DFT results

## Al3GaBAs5(11-20) (space group R3m), 7.8 Å thick
DFT-HSE06 results
calculated band gap: 1.56 eV

## Se5S3 (space group P1)
rev-vdW-DF2 results
remark: doubtful: the gap is so narrow that the bands may be inverted
conduction-band effective mass: 0.21 m₀

## Lu2Ba3O6(101) (space group I4/mmm), 8.4 Å thick
DFT-HSE06 results
average nearest-neighbor distance ⟨d_NN⟩: 2.245 Å
vertical distance between the film's topmost and bottommost nuclei: 7.883 Å
minimum nearest-neighbour distance: 2.062 Å

## orthorhombic ruthenium diboride, Zn-for-Ru substitution, site fraction 1/8
PET-OMat-S (machine-learned potential) results
energy of substitution: 3.30 eV

## Pd2Ni4TaCa (space group P-4m2)
DFT-PBEsol results
density of states within about 0.4 eV of the Fermi energy: 0.832 states/eV per atom
alloy formation enthalpy from the P4/mmm parent compounds CaTaPd6 and CaTaNi6: 25.80 meV per atom

## TaZr2S5Te (space group Cm)
vdW-DF3-opt1 results
E_f: -1.38 eV per atom

## LiZrRhPb (space group F-43m)
DFT-r2SCAN results
a: 6.524 Å
ρ_calc: 9.765 g/cc
average nearest-neighbor distance ⟨d_NN⟩: 2.825 Å
minimum nearest-neighbour distance: 2.825 Å

## TiCo2NiSi5 (space group P3m1), neutral Si vacancy (site 5 of 5), 36-atom cell, from the pure elements
MACE-MPA-0 (machine-learned potential) results
ΔE_f: 2.81 eV

## InAlTe3 (space group Cmc21)
evGW0@r2SCAN results
calculated band gap: 1.27 eV

## Sn2Al2Sr3(100) (space group Immm), 11.1 Å thick
rev-vdW-DF2 results
work function Φ: 3.63 eV

## LiCu2Si (space group Fm-3m), (110) surface, 8.0 Å film
optB88-vdW results
density of states within about 0.2 eV of the Fermi energy: 0.315 states/eV per atom

## CuAuSrGe2(100) (space group I-4m2), 6.5 Å thick
DFT-r2SCAN results
average nearest-neighbor distance ⟨d_NN⟩: 2.649 Å
vertical distance between the film's topmost and bottommost nuclei: 4.878 Å
minimum nearest-neighbour distance: 2.447 Å

## Zn3S2Te (space group Imm2), neutral Zn vacancy (next to 2 S and 2 Te), 30-atom cell, from the pure elements
DFT-PBEsol results
ΔE_f: 2.12 eV

## calcium dioxide (CaO2) (space group C2/c), Na-for-Ca substitution, site fraction 1/18
DFT-r2SCAN results
total spin magnetic moment of the cell: 1 Bohr magnetons
highest spin moment of any atom: 0.099 Bohr magnetons

## BiPd14Zr (space group P4/mmm), neutral Bi-on-Pd antisite (site 2 of 5), vs. pure elements, 32 atoms/cell
DFT-PBEsol results
ΔE_f: -1.00 eV

## HgSr2Ge(110) (space group Fm-3m), 10.9 Å thick
DFT-PBEsol results
work function Φ: 2.85 eV